Calculated properties

With HSE06 hybrid DFT, we obtain for rocksalt SrSe (structure from r2SCAN with the rVV10 vdW correction) (remark: on the structure from r²SCAN+rVV10, of the electrons alone, at long wavelengths) a refractive index of 2.16 and a birefringence of 0.000. When SrSe (Fm-3m) is measured, the refractive index is 2.22 (at 589 nm).
With r2SCAN meta-GGA, we obtain for Ca3Ga3TaSi2O14 [P321] (remark: of the electrons alone, at long wavelengths) a refractive index of 1.81 and a birefringence of 0.0683.
Calculations on Sm-211 (CuSm2BaO5) (at the r2SCAN-D3 optimized geometry) with HSE06 hybrid DFT (remark: on the structure from r²SCAN+D3, of the electrons alone, at long wavelengths) yield a refractive index of 2.08 and a birefringence of 0.0650.
With HSE06 hybrid DFT, we obtain for ZnCr2O4 [Fd-3m] (on the r2SCAN+rVV10 structure) (remark: on the structure from r²SCAN+rVV10, of the electrons alone, at long wavelengths) a refractive index of 2.09 and a birefringence of 0.000.